r2SCAN+rVV10 run on anatase TiO2:Zn (1 Zn replacing Ti, 1 O vacancy, 16-formula-unit cell), lowest-energy configuration found, zero stress, space group Pm, axes of the ideal anatase cell with a ≤ b (remark: this method missed its lab check; the cell is polar, so this may be a frozen ferroelectric's response) finished: soft-mode frequency along a = 145 cm-1, soft-mode frequency along b = 137 cm-1, soft-mode frequency along c = 325 cm-1, soft-mode share of the ionic permittivity along a = 0.13, soft-mode share of the ionic permittivity along b = 0.19, soft-mode share of the ionic permittivity along c = 0.54